formula; case; method; remark; average Br–Mo ICOHP of added Br bonded to 4 Mo [eV]; mean BO(Br–Mo) by ICOBI, added Br bonded to 4 Mo
molybdenum (100) surface, bare before adsorption, with 5.1 × 10¹⁴ Br atoms/cm² adsorbed; 0.79 nm² cell; r²SCAN+rVV10; "from a provisional projection; r2SCAN+rVV10's magnetism here may be an artefact"; -1.27; 0.21